First-principles data

rev-vdW-DF2 predicts that an ordered monolayer of the thiol C12H26S (R-SH → RS* + H*, R = dodecyl, H* on a surface anion) on bare rutile TiO2(110) (2.61 molecules per nm², 1 per cell) (remark: this kind of calculation missed its lab check; sensitive to the slab's thickness; such changes were mostly too negative) has a Φ_coated − Φ_uncoated (step in E_vac at zero band bending) of -0.75 eV.
HSE06 on r2SCAN geometries gives an O atom (neighbours Ga at 1.91 Å (which has 4 O), In at 2.08 Å (5 O), Zn at 2.19 Å (4 O), In at 2.38 Å (3 O); 2.98 Å from the defect) at an O vacancy holding one H (charge -1; as H on metal; the missing O was bonded to 3 In and 1 Zn; nearest metals In at 2.1 Å, Zn at 2.3 Å, In at 2.5 Å, In at 2.8 Å and Ga at 3.0 Å) in amorphous InGaZnO₄ (remark: such values missed their lab check; a learned potential made the glass; it may ionize in a larger cell; metals trap two of the electrons, and in HSE06 such forms are almost never as stable as charge +1; includes a lasting rearrangement of the glass) a ¹⁷O quadrupolar coupling constant C_Q of 3.70 MHz and an asymmetry parameter of the nuclear quadrupole interaction of 0.66.
optB88-vdW//rev-vdW-DF2 gives the elementary step cyclo[C(CHC)CHCHCHCHCH]* + O* -> cyclo[C(CC)CHCHCHCHCH]* + OH* on the Mo(111) surface (remark: not checked against measurements) a reaction energy with each species adsorbed separately of 0.55 eV.
rev-vdW-DF2 on r2SCAN+rVV10 geometries predicts that the reaction Si-O + H2 → Si-H + H-O of one molecule with one Si-O bond in amorphous SiOCN with 11 at.% H (Si₄₀O₄₀N₁₈C₁₀H₁₄ model) (representative scissile bond of 1.62 Å, attacked Si center bearing 3 O and 1 N, departing O 2-fold coordinated by Si with a bond angle of 120°) (remark: barely checked against measurements; the glass is a bond-switching model; probably about 0.2 eV too low, to judge by coupled cluster on molecules; the attacked bond doesn't fully break) has a transition-state energy relative to the gas-phase molecule and pristine glass of 2.72 eV and an E_a (from the molecule's lowest state next to the bond) of 2.83 eV.